DFT results

amorphous In-Ga oxide (In:Ga = 1:1), In atom (bonded to 6 O; 2.70 Å from the defect) at interstitial H (charge -1; as a hydroxyl; nearest metals Ga at 2.4 Å, Ga at 2.5 Å, In at 2.7 Å, In at 2.7 Å and Ga at 2.7 Å)
functional: DFT-r2SCAN
remark: not checked against measurements; a learned potential made the glass; metals trap two of the electrons, and in HSE06 such forms are almost never as stable as charge +1; includes a lasting rearrangement of the glass; without the cell's charged background, about 0.2 eV higher per unit of positive charge; with the core hole its sign may differ
initial-state In 1s binding-energy shift (relative to its element's mean in the defect-free film): 0.15 eV
initial-state In 1s binding-energy shift (relative to the same atom without the defect): 0.17 eV

polar orthorhombic (Pca21) ZrO2 with Sc on 3.12% of the cation sites and Ta on 3.12% of the cation sites, stress-free, one quasi-random Zr30ScTaO64 cell, uniform polarization reversal with oxygen crossing the cation planes, through Pbcm
functional: DFT (LDA)
remark: the same calculation in r2SCAN+rVV10 missed its lab check; real films switch at far lower fields
intrinsic coercive field from the path's steepest slope (forward): 14.4 MV/cm
intrinsic coercive field from the path's steepest slope (backward): 14.4 MV/cm

reaction MoOCl<sub>3</sub>* + Al* → MoOCl<sub>2</sub>* + AlCl* on the Mo(110) surface
functional: rev-vdW-DF2
remark: this method puts whole depositions too far uphill
reaction energy (each species adsorbed separately): -0.01 eV

reaction CH<sub>3</sub>N(CH<sub>2</sub>)NH<sub>2</sub>* + O* → CH<sub>3</sub>N(CH)NH<sub>2</sub>* + OH* on the Ru(0001) surface
functional: rev-vdW-DF2
remark: this method missed its lab check
activation barrier from the separately adsorbed reactants: 1.56 eV

the gas-phase dissociative ionization e⁻ + SnMe3F → SnMe2F⁺ + CH3 + 2 e⁻
functional: ωB97M-V//ωB97X-D3(BJ)
remark: not checked against measurements
thermochemical threshold energy at 0 K: 10.04 eV

gas-phase ion-pair formation e⁻ + Ru(CO)3(py) → Ru(CO)3⁻ + pyridine⁺ + e⁻, py: pyridine
functional: r²SCAN-D4//ωB97X-D3(BJ)
remark: not checked against measurements
thermochemical threshold energy at 0 K: 8.53 eV

indium gallium zinc oxide (#10), N<sub>i</sub> center, no cation disorder, net spin moment per supercell 0 μB in charge state +5 and 1 μB in charge state +4
functional: DFT-r2SCAN
remark: one charge is never the lowest (negative U); an unsure charge correction; one charge would lose its carrier to a band; such energies were too low in their lab check
vertical emission energy if radiative (electron capture at charge +5): 1.00 eV
vertical photoionization energy (hole release from charge +5): 0.79 eV

amorphous SiO<sub>2</sub> with 4.1 OH/nm², reaction O-H* + Ru(tmm)(CO)3 → O-Ru(CO)3(tmm·H)* (Ru(tmm)(CO)3 = tricarbonyl(trimethylenemethane)ruthenium) at a full inhibitor layer of trimethoxy(phenyl)silane (bound by SiPh(OMe)3 + H* → SiC8H11O2* + CH4O; 2.1 per nm²), less one molecule per cell,, 1.45 nm² of surface per supercell
functional: HSE06-D3(BJ)//r²SCAN+rVV10
remark: not checked against measurements; one patch of a glass that a learned potential made; the reference layer relaxed to a lower form; the slab has a lower form
reaction energy (from the separated reactants to the adsorbed products): -0.55 eV

amorphous In-Ga-Zn-O (In:Ga:Zn = 1:3:2), Ga atom (bonded to 4 O at 1.79 to 1.91 Å), non-defective cell, melt-quench realization 1
functional: DFT-r2SCAN
remark: such values missed their lab check; a learned potential made the glass
quadrupole coupling C_Q of ⁷¹Ga: 16.8 MHz
field-gradient asymmetry η: 0.51

wurtzite-type Zn<sub>0.67</sub>Mg<sub>0.33</sub>O containing Al at 4.17% of cation sites and charge-balancing cation vacancies at 2.08% of cation sites, fully relaxed, single Zn<sub>29</sub>Mg<sub>16</sub>Al<sub>2</sub>O<sub>48</sub> SQS
functional: DFT-PBEsol
remark: not checked against measurements
lattice constant a: 3.240 Å
lattice constant c: 5.165 Å

Hf-substituted CoSi<sub>2</sub>(111) (Si-terminated, one Si → Hf, site depth 6.1 Å)
functional: rev-vdW-DF2
remark: this method missed its lab check on pure metals; the thin clean slab is slightly more stable with its upper planes slid
substitution energy (Hf taken from solid Hf, Si returned to solid Si): 0.36 eV

diamond cubic Si (Fd-3m), Sn on Si's site next to a vacancy of Si, net spin 2 μB at charge 0 and 1 μB at charge -1
functional: HISS
remark: it has rearranged away from the named sites; the spin is unsure; other motions may carry the capture; such barriers missed their lab check, and real ones can be far lower
Marcus capture barrier (hole capture at charge -1): 1.22 eV

gas-phase dissociation SeH(SiMe3) → Se(SiMe3) + H
functional: PBE0-D3(BJ)//ωB97X-D3(BJ)
remark: not checked against measurements
bond dissociation energy at 0 K: 3.20 eV

clean W(110) single-crystal surface, ordered monolayer of the carboxylic acid C3H6O2 (R-COOH → RCOO* + ½ H2, R = ethyl), areal density 3.54 nm⁻², 1-molecule supercell
functional: BEEF-vdW on rev-vdW-DF2 geometries
remark: this kind of calculation missed its lab check; such changes were mostly too negative; a carboxylate has bent over, and binds through its carbon too
change in work function on coating: -1.26 eV

isolated neutral Pd–Cd atom pair, state: lowest found, energy reference: free atoms
functional: scalar-relativistic Hartree-Fock
remark: not checked against measurements
interaction energy (0.8 Å apart): 606.4 eV
interaction energy (0.9 Å apart): 377.0 eV
interaction energy (1 Å apart): 243.9 eV
interaction energy (1.1 Å apart): 160.4 eV
interaction energy (1.2 Å apart): 106.2 eV
interaction energy (1.3 Å apart): 71.07 eV

aqueous conversion of [Ta(H2PO2)(OH)4(H2O)] (octahedral, singlet, ligand bound by 1 O) to [TaO(H2PO2)(OH)2(H2O)] (square pyramidal, singlet, ligand bound by 1 O), balanced by liquid water; ligand, in any protonation state: hypophosphite
functional: r²SCAN-D4/SMD//B3LYP-D4 with no outer waters
remark: not checked against measurements
standard Gibbs energy change at 25 °C: 27.8 kJ/mol

C interstitial at the (2 -3 5)/(-1 0 -1) asymmetric GB (104°) of NiSi (MnP structure), site ranked 2 of 147 by stability with a machine-learned interatomic potential (1 = most stable), 0.79 solute atoms/nm²
functional: PBEsol + Landauer transport
remark: the same calculation in r2SCAN missed its lab check on pure metals' clean boundaries; may depend on the cell's size; may not be converged
specific resistance added to the clean boundary's: 0.5 fΩ m²
specific resistance: 2.35 fΩ m²
mean electron reflection probability (incident from the (2 -3 5) grain): 57.2 %
mean electron reflection probability (incident from the (-1 0 -1) grain): 60.5 %
Landauer conductance per area: 0.2499 ×10¹⁵ S/m²

gas-phase dissociative ionization e⁻ + MoCp(CO)3 → Mo(CO)3⁺ + Cp + 2 e⁻
functional: B2GP-PLYP-D3(BJ)//ωB97X-D3(BJ)
remark: not checked against measurements
thermochemical threshold energy at 0 K: 12.30 eV

transition structure for formation of TiCl<sub>3</sub>I and SiH<sub>2</sub>ClI via gas-phase ligand exchange of TiCl<sub>4</sub> with SiH<sub>2</sub>I<sub>2</sub>, singlet pathway
functional: ωB97X-D3(BJ)
magnitude of the imaginary frequency: 116 cm-1
total Hirshfeld charge on the first reactant's atoms: -0.07 e

corundum (aluminium oxide), Co<sub>i</sub> center, total magnetic moment 0 μB for q = -1 and 1 μB for q = -2
functional: DD-r²SCAN
transition level above valence band (-1/-2): 8.66 eV
transition level below conduction band (-1/-2): 1.49 eV

amorphous HfO<sub>2</sub> with 6.7 OH/nm², dimethylbis(methylcyclopentadienyl)hafnium adsorbed on a full inhibitor layer of acetic acid (bound by AcOH + OH* → C2H3O2* + H2O; 6.7 per nm²), less one molecule per cell,, 1.19 nm² of surface per supercell
functional: transition-state theory on rev-vdW-DF2//r²SCAN+rVV10
remark: not checked against measurements; one patch of a glass that a learned potential made; with estimated vibrations
Arrhenius activation energy of molecular desorption (250 °C): 0.58 eV
log10 of the rate constant of molecular desorption in s⁻¹ (150 °C): 11.4
log10 of the rate constant of molecular desorption in s⁻¹ (250 °C): 12.8

Y atom dissolved interstitially in amorphous Si<sub>4</sub>O<sub>5</sub>N<sub>2</sub>, charge state +2, E<sub>F</sub> at midgap, averaged over the lowest-energy site of each cell
functional: r²SCAN+rVV10 on r²SCAN geometries
remark: not checked against measurements; a learned potential made the glass
solution energy (against bulk Y): -0.75 eV
solution energy (against a free Y atom): -5.09 eV

F_O in amorphous In-Ga-Zn-O (In:Ga:Zn = 1:4:1), at an O site with original Ga–O bond lengths of 1.88, 1.89 and 2.00 Å, E<sub>F</sub> at the CBM, referenced to ½F<sub>2</sub> and ½O<sub>2</sub>
functional: HSE06 (relaxed in HSE06)
remark: a learned potential made the glass; not checked against measurements; one site in one model; may include the glass's own relaxation; the ion has left its site, so it's more like an interstitial near a neutral vacancy; includes a lasting rearrangement of the glass
formation energy (charge -1): 0.51 eV

GaAs (F-43m) with Sn on 3.12% of the Ga sites (6.9×10²⁰ cm⁻³), periodic array of neutral dopants, at the undoped r2SCAN lattice, no spin-orbit coupling
functional: LAK on r²SCAN geometries
remark: not checked against measurements
Fermi level above the conduction band edge (undoped host with as many electrons in rigid bands): 0.593 eV
density of states at the Fermi level (undoped host with as many electrons in rigid bands): 4.2e+21 per eV per cm³